First-principles data

Crystal; Space group; Theory; Result; lab value
monoclinic vanadium rhenium bromide V2ReBr8; P2; r²SCAN+U; average volume per atom 28 A^3/atom; -
orthorhombic lutetium nickel silicide LuNiSi; Pnma; r²SCAN; "volumetric mass density 9.11 g/cm3; decomposition energy (negative if stable) -36 meV atom⁻¹; cohesive energy per atom 5.42 eV/atom; total DOS at the Fermi energy 0.46 per eV per atom"; -
hexagonal sodium niobium selenide NaNbSe2; P6_3/mmc; optB86b-vdW; magnetization M 0.0 μB/atom; -
TiCl3; Immm; r²SCAN+rVV10; "volumetric mass density 2.83 g/cm3; decomposition energy (negative if stable) 58 meV atom⁻¹; cohesive energy per atom 4.14 eV/atom; total DOS at the Fermi energy 0.45 per eV per atom"; "TiCl3 (hexagonal): density 2.64 g/cm³ (298 K); TiCl3 (phase not stated): cohesive energy 3.93 eV per atom (heats of formation)"
Na2MgTe2; P-3m1; HSE06; calculated Eg 2.4 eV; -
NaTaH6; P4/nbm; GGA-PBE; average volume per atom 8 A^3/atom; -
orthorhombic potassium sodium hafnium oxide KNaHf2O5; Cmcm; r²SCANh; calculated Eg 5.9 eV; -
tetragonal cesium lithium cadmium sulfide CsLiCdS2; I-4m2; r²SCAN; "volumetric mass density 4.05 g/cm3; decomposition energy (negative if stable) -35 meV atom⁻¹; cohesive energy per atom 3.11 eV/atom"; -